surface reaction NH<sub>3</sub>(ads) → NH<sub>2</sub>(ads) + H(ads) on Ru(0001) precovered with 1.3 ethylcyclopentadienyl groups per nm², 1.59 nm² surface supercell
functional: harmonic transition-state theory on rev-vdW-DF2
remark: this method missed its lab check on clean surfaces' barriers; any barrier to entering the layer is left out
decadic logarithm of the reactive sticking coefficient at 300 °C in the absence of blocking by the layer: -3.7

H abstraction from NH<sub>3</sub>* to give NH<sub>2</sub>* and H* on Mo(110) bearing 1.1 PhEt per nm², 1.75 nm² cell, PhEt: ethylbenzene
functional: harmonic transition-state theory on RPBE//rev-vdW-DF2
remark: any barrier to entering the layer is left out
decadic logarithm of the reactive sticking coefficient at 300 °C in the absence of blocking by the layer: -5.4

NH<sub>3</sub>* decomposition to NH<sub>2</sub>* and H* on the (111) face of iridium carrying 3.1 acetylacetonate groups per square nanometer, 1.61 nm² cell, acac: acetylacetonate
functional: harmonic transition-state theory on RPBE//rev-vdW-DF2
remark: the layer has a lower arrangement that the search missed; the layer rearranges into a lower form than its reference; the search may have missed a lower arrangement of the layer
decadic logarithm of the reactive sticking coefficient at 300 °C in the absence of blocking by the layer: -15.6

NH<sub>3</sub>* decomposition to NH<sub>2</sub>* and H* on the (111) face of rhodium carrying 1.9 acetylacetonate groups per square nanometer, 1.57 nm² cell, acac: acetylacetonate
functional: harmonic transition-state theory on optB88-vdW//rev-vdW-DF2
remark: the same calculation in rev-vdW-DF2 missed its lab check on clean surfaces' barriers; any barrier to entering the layer is left out
decadic logarithm of the reactive sticking coefficient at 300 °C in the absence of blocking by the layer: -4.0

chlorine transfer to the surface (Al(CH<sub>3</sub>)<sub>2</sub>Cl* → Al(CH<sub>3</sub>)<sub>2</sub>* + Cl*) on θ-CuAl<sub>2</sub>(001) with Al termination and an initial Cu adatom density of 21.9 nm⁻², 1.46 nm² surface supercell
functional: harmonic transition-state theory on r2SCAN+rVV10//rev-vdW-DF2
remark: the same calculation in rev-vdW-DF2 missed its lab check on clean surfaces' barriers; the layer has a lower arrangement that the search missed; the barrier may be too high, as the path starts above the reactants' lowest state; the surface itself rearranges; counts from the reactant's rearranged layer; the top may be too high, as its layer is in a higher form than the reactant's; the layer is metastable
log10 of the probability of reaction per surface impingement from the gas at 300 °C: 0.0

the reaction Co(CO)3(NO)* → Co(CO)3* + NO* on Co(0001)
functional: harmonic transition-state theory on r2SCAN+rVV10//rev-vdW-DF2
remark: the same calculation in rev-vdW-DF2 missed its lab check on barriers; it probably has a faster way to split
log10 of the probability of reaction per surface impingement from the gas at 300 °C: 0.0